An O atom (bonded to 1 In, 1 Ga and 1 Zn; 3.11 Å from the defect) at an O vacancy holding one H (charge -1; as H on metal; the missing O was bonded to 2 Ga and 1 Zn; nearest metals Ga at 1.8 Å, Ga at 1.9 Å, Zn at 2.4 Å, Zn at 3.1 Å and Zn at 3.3 Å) in low-density amorphous structure of InGaZnO$_4$ at 5.24 grams per cubic centimetre was studied in HSE06 on r2SCAN geometries (remark: such values missed their lab check; a learned potential made the glass; metals trap two of the electrons, and in HSE06 such forms are almost never as stable as charge +1), where its ¹⁷O quadrupolar coupling constant C_Q equals 5.36 MHz.